{"compound": "Rb2NiH4", "space_group": "I4/mmm", "system": "(100) surface, 8.8 Å film", "method": "DFT (r2SCAN)", "electron affinity [eV]": 1.78}
{"compound": "NaMg₂AlSe₄(100)", "space_group": "#121", "system": "15.7 Å film", "method": "BLYP+D3", "remark": "doubtful: it includes the strain energy of another functional's geometry", "surface energy per unit area [J m-2]": 0.91}
{"compound": "BiTeSe₄", "space_group": "#10", "system": "2D sheet, 4 layers", "method": "mTASK", "near-Fermi-level density of states (DOS, window half-width ≈ 0.2 eV) [states/eV per atom]": 0.530}
{"compound": "GaAl₂N₂P", "space_group": "#156", "system": "point defect Mg_Al (site 3 of 4), 1 in 16", "method": "r²SCAN+SOC", "near-Fermi-level density of states (DOS, window half-width ≈ 0.4 eV) [states/eV per atom]": 0.051}
{"compound": "4H-Ag", "space_group": "#194", "system": "point defect Li_Ag (site 2 of 2), 1 in 36", "method": "DFT (r2SCAN)", "substitution energy E_sub [eV]": -0.47}
{"compound": "HfAuN", "system": "thin film exposing the (010) face, about 10 Å thick (on the ordered crystal's own axes), with Hg for the outermost Au", "method": "rVV10", "near-Fermi-level density of states (DOS, window half-width ≈ 0.2 eV) [states/eV per atom]": 0.209}
{"compound": "CaGeO3 perovskite", "space_group": "Pnma", "system": "(001) surface, 5.3 Å film", "method": "DFT (r2SCAN)", "ionization potential [eV]": 5.32}
{"compound": "Co₂PdNi(11-20)", "space_group": "#187", "system": "5.1 Å film", "method": "DFT (r2SCAN)", "near-Fermi-level density of states (DOS, window half-width ≈ 0.2 eV) [states/eV per atom]": 0.868, "spin polarization near E_F [%]": -66.71, "largest single-site spin moment (m_max) [Bohr magnetons]": 2.154}
{"compound": "Cs2Hg3Ge2S8", "space_group": "P-1", "system": "(001) surface, 8.5 Å film", "method": "DFT (r2SCAN)", "electron affinity [eV]": 3.56}
{"compound": "Ca₂Zn₄Al₃Sn", "space_group": "#21", "method": "DFT (r2SCAN)", "mass density [g/cc]": 4.551, "average nearest-neighbor distance [Å]": 2.660, "a-axis lattice constant [Å]": 5.843, "b lattice parameter [Å]": 11.57, "length of lattice vector c [Å]": 5.841, "mean nearest-neighbour (NN) distance of aluminum for a coordination number of 8 [Å]": 2.779}
{"compound": "BaCu₂Si(100)", "space_group": "#59", "system": "8.3 Å film", "method": "r²SCAN+SOC", "calculated band-gap energy [eV]": 0.00}
{"compound": "Rb₃PtH₅", "space_group": "#127", "system": "neutral point defect V_Rb (8-fold site), 36-atom cell", "method": "hybrid DFT (HSE06)", "calculated max. energy gap near E_F [eV]": 3.584, "calculated gap between the highest occupied and lowest unoccupied levels [eV]": 0.035, "total spin moment m_s of the cell [Bohr magnetons]": 1, "largest single-site spin moment (m_max) [Bohr magnetons]": 0.349}
{"compound": "HfRuGa₅", "space_group": "#123", "system": "neutral point defect Ru_Ga (11-fold site), 28-atom cell", "method": "hybrid DFT (HSE06)", "near-Fermi-level density of states (DOS, window half-width ≈ 0.4 eV) [states/eV per atom]": 0.348}
{"compound": "Ta₃Mo₄(0001)", "space_group": "#166", "system": "13.0 Å film", "method": "DFT (r2SCAN)", "near-Fermi-level density of states (DOS, window half-width ≈ 0.2 eV) [states/eV per atom]": 0.707}
{"compound": "Cs₂RbOCl", "space_group": "#63", "system": "point defect P_O, 1 in 6", "method": "HSE06+SOC", "calculated max. energy gap near E_F [eV]": 1.430, "calculated gap between the highest occupied and lowest unoccupied levels [eV]": 1.430, "total spin moment m_s of the cell [Bohr magnetons]": 1, "largest single-site spin moment (m_max) [Bohr magnetons]": 0.330, "magnitude of the largest atomic orbital magnetic moment [Bohr magnetons]": 0.012}
{"compound": "Sc5CoNi4", "space_group": "P4/mmm", "system": "(110) surface, 8.8 Å film", "method": "DFT (r2SCAN)", "near-Fermi-level density of states (DOS, window half-width ≈ 0.2 eV) [states/eV per atom]": 0.568, "spin polarization near E_F [%]": -6.06, "largest single-site spin moment (m_max) [Bohr magnetons]": 1.115}
{"compound": "IrRuNi6Ge2Si6", "space_group": "R3", "method": "SevenNet-l3i5 (machine-learned potential)", "volume per atom [Å³/atom]": 12.5}
{"compound": "MnSb2", "space_group": "Pa-3", "system": "(001) surface, 12.9 Å film", "method": "hybrid DFT (HSE06)", "calculated band-gap energy [eV]": 0.00}
{"compound": "Zr₃Zn₄In₂(010)", "space_group": "#12", "system": "8.8 Å film", "method": "vdW-DF-C09", "near-Fermi-level density of states (DOS, window half-width ≈ 0.2 eV) [states/eV per atom]": 0.791}
{"compound": "Mg4Ir2GeSi", "space_group": "P-6m2", "method": "DFT (r2SCAN)", "near-Fermi-level density of states (DOS, window half-width ≈ 0.4 eV) [states/eV per atom]": 0.254}
{"compound": "Ta4CdRh11", "space_group": "Amm2", "system": "close pair", "method": "TM", "near-Fermi-level density of states (DOS, window half-width ≈ 0.4 eV) [states/eV per atom]": 0.550}
{"compound": "SrLuCuSe₃", "space_group": "#63", "system": "point defect S_Se (5-fold site), 1 in 18", "method": "SOGGA", "remark": "doubtful: it includes the strain energy of another functional's geometry", "substitution energy E_sub [eV]": -0.31}
{"compound": "KTlCl2", "space_group": "R3m", "system": "(11-20) surface, 10.8 Å film", "method": "mBEEF", "calculated band-gap energy [eV]": 4.27}
{"compound": "ZrSnSe₄", "space_group": "#36", "method": "r²SCAN+D3(BJ)", "m_h* (harmonic average over directions) [m0]": 0.474}
{"compound": "RuCo₂Ni₃Al₆", "space_group": "#25", "method": "vdW-DF2", "near-Fermi-level density of states (DOS, window half-width ≈ 0.4 eV) [states/eV per atom]": 0.417, "spin polarization near E_F [%]": 3.10, "largest single-site spin moment (m_max) [Bohr magnetons]": 0.509}
{"compound": "Ti₃Co₂Cu₃", "space_group": "#189", "method": "DFT (PBEsol)", "near-Fermi-level density of states (DOS, window half-width ≈ 0.4 eV) [states/eV per atom]": 0.713}
{"compound": "PbSnO₃(11-20)", "space_group": "#148", "system": "8.2 Å film", "method": "DFT (r2SCAN)", "surface energy per unit area [J m-2]": 0.75}
{"compound": "Ni2CuAl5", "space_group": "R3m", "system": "(11-20) surface, 4.2 Å film", "method": "hybrid DFT (HSE06)", "work function φ [eV]": 4.38}
{"compound": "Sc₁₆S₈AsSe₁₅", "space_group": "#5", "method": "hybrid DFT (HSE06)", "calculated max. energy gap near E_F [eV]": 0.797, "calculated gap between the highest occupied and lowest unoccupied levels [eV]": 0.000}
{"compound": "tetragonal SrTiO3", "space_group": "I4/mcm", "system": "N substituting for O (6-fold site), 16.7% N", "method": "LAK", "total spin moment m_s of the cell [Bohr magnetons]": 1, "largest single-site spin moment (m_max) [Bohr magnetons]": 0.578}
{"compound": "2H-NbS₂", "system": "point defect Y_Nb, 1 in 8", "method": "r²SCAN+D3(BJ)", "substitution energy E_sub [eV]": -0.24}
{"compound": "SrCaHgAs2", "space_group": "Cmc21", "system": "(110) surface, 12.7 Å film", "method": "hybrid DFT (HSE06)", "ionization potential [eV]": 3.39}